Calculations on orthorhombic ZrTaB4(011) surface (Immm, no. 71) with r2SCAN yield a surface energy σ of 2.30 J/m^2. With r2SCAN, we obtain for cubic Ra2TiSnO6(221) surface (Fm-3m, no. 225) a surface energy σ of 1.46 J/m^2. Calculations on rhombohedral Sb3AsO6(02-21) surface (R-3m, no. 166) with r2SCAN+rVV10 yield a surface energy σ of 0.26 J/m^2. Calculations on alpha-magnesium sesquicarbide(011) surface with r2SCAN yield a surface energy σ of 0.89 J/m^2. With r2SCAN+D4, we obtain for monoclinic Pt6SbAsTe2(001) surface (P2_1/m, no. 11) a surface energy σ of 0.27 J/m^2. Calculations on the (111) surface plane of cuprite (cuprous oxide) with r2SCAN+rVV10 yield a surface energy σ of 1.01 J/m^2. Calculations on cubic Li2AgSb(111) surface (F-43m, no. 216) with r2SCAN+rVV10 yield a surface energy σ of 0.64 J/m^2. With r2SCAN+rVV10, we obtain for the (100) surface of CdZnSb4 (F222) a surface energy σ of 0.42 J/m^2. With r2SCAN, we obtain for tetragonal NaFeS2(101) surface (I-42d, no. 122) (remark: may be polar) a surface energy σ of 0.63 J/m^2. Calculations on orthorhombic CaMg2WN4(230) surface (Pmn2_1, no. 31) with r2SCAN yield a surface energy σ of 1.17 J/m^2. Calculations on rhombohedral CaTi(BO3)2(2-1-16) surface (R-3, no. 148) with r2SCAN yield a surface energy σ of 0.92 J/m^2. Calculations on monoclinic ZrTe2Br5(201) surface (C2/m, no. 12) with r2SCAN+rVV10 (remark: may be polar) yield a surface energy σ of 0.20 J/m^2. With PBEsol, we obtain for the (311) surface of HfTi2Nb3 (C2/m) a surface energy σ of 2.06 J/m^2. Calculations on the (011) surface plane of orthorhombic potassium orthovanadate (K3VO4) (Pnma, no. 62) with r2SCAN+rVV10 yield a surface energy σ of 0.40 J/m^2. With r2SCAN+rVV10, we obtain for the (116) surface plane of tetragonal cadmium silicon arsenide (CdSiAs2) (P-42c, no. 112) a surface energy σ of 0.76 J/m^2. With r2SCAN+rVV10, we obtain for orthorhombic Ag2Hg(100) surface (Immm, no. 71) a surface energy σ of 1.03 J/m^2. With r2SCAN+rVV10, we obtain for rhombohedral PbHfS3(11-20) surface (R3c, no. 161) a surface energy σ of 0.74 J/m^2. With r2SCAN, we obtain for the (111) surface of Re3Ni (Pm-3m) (no spin) a surface energy σ of 2.68 J/m^2. With r2SCAN, we obtain for tetragonal Ni3Ge(114) surface (I4/mmm, no. 139) (spin-restricted) (remark: perhaps lowered by a distortion) a surface energy σ of 1.91 J/m^2. With r2SCAN, we obtain for orthorhombic Gd2Fe3Ni7(131) surface (Cmmm, no. 65) a surface energy σ of 2.04 J/m^2. Calculations on the (103) surface of HgAl2SiP4 (I-42m) with r2SCAN yield a surface energy σ of 0.96 J/m^2. Calculations on the (001) surface of Tm5S7 (C2/m) with r2SCAN+rVV10 yield a surface energy σ of 0.85 J/m^2. With PBEsol, we obtain for hexagonal AgTiS2(10-10) surface (P6_3/mmc, no. 194) a surface energy σ of 0.45 J/m^2. Calculations on rhombohedral Lu2Cu3Zn8Al6(01-12) surface (R-3m, no. 166) with r2SCAN yield a surface energy σ of 1.30 J/m^2. Calculations on the (001) surface of WTc2H (Immm) with r2SCAN+rVV10 yield a surface energy σ of 3.11 J/m^2. With PBEsol, we obtain for the (13-1) surface of CoNi2Si6 (C2/c) (no spin) a surface energy σ of 1.42 J/m^2. With r2SCAN, we obtain for C49-titanium disilicide(131) surface a surface energy σ of 1.64 J/m^2. With r2SCAN, we obtain for hexagonal Ti3Nb2C3N2(20-27) surface (P6_3mc, no. 186) a surface energy σ of 2.57 J/m^2. Calculations on the (10-13) surface of GaP (P63/mmc) with r2SCAN (remark: perhaps lowered by a distortion) yield a surface energy σ of 0.10 J/m^2. In experiments on GaP (zinc-blende, F-43m), the surface energy is 1.9 J/m² ((110) face). Calculations on monoclinic Rb2HgZn2GeTe6(110) surface (C2/c, no. 15) with r2SCAN+rVV10 yield a surface energy σ of 0.28 J/m^2. With PBEsol, we obtain for the (100) surface of SrGa4ThN6 (Cm) (remark: may be polar) a surface energy σ of 1.29 J/m^2. With r2SCAN+rVV10, we obtain for cubic Ru2ZrGe(331) surface (Fm-3m, no. 225) a surface energy σ of 2.71 J/m^2.